First-principles data

According to r²SCAN+rVV10, a freestanding (100)-oriented monoclinic ZrO2 (P21/c) thin film with a thickness of 6 cation layers (1x2 slab supercell without adsorbates) (remark: not checked against measurements) has a mean bond length of O bound to 2 cations (at the surface) of 1.98 Å, a mean Bader charge of O bound to 2 cations (at the surface) of -1.21 e, a mean bond length of O bound to 4 cations (at the surface) of 2.25 Å and a mean Bader charge of O bound to 4 cations (at the surface) of -1.39 e.
At the r²SCAN+rVV10 level, a free-standing (100) film of 2 cation layers cut from polar orthorhombic (Pca21) HfO2 (polar axis c, bare) (remark: not checked against measurements; the film left that phase as it relaxed, and what it became depends on the search) shows a mean bond length of O bound to 2 cations (at the surface) of 2.00 Å, a mean Bader charge of O bound to 2 cations (at the surface) of -1.27 e, a mean bond length of O bound to 3 cations (at the surface) of 2.09 Å and a mean Bader charge of O bound to 3 cations (at the surface) of -1.31 e.
According to r²SCAN+rVV10, a slab model of the orthorhombic Pca21 Hf0.5Zr0.5O2 (110) surface (free-standing, 7 cation layers) (polarization along the c axis, alternating Hf/Zr layers, bare surfaces) (remark: not checked against measurements) has a mean bond length of O bound to 2 cations (at the face with the lower vacuum level) of 2.01 Å, a mean Bader charge of O bound to 2 cations (at the face with the lower vacuum level) of -1.26 e, a mean bond length of O bound to 3 cations (at the face with the lower vacuum level) of 2.11 Å and a mean Bader charge of O bound to 3 cations (at the face with the lower vacuum level) of -1.31 e.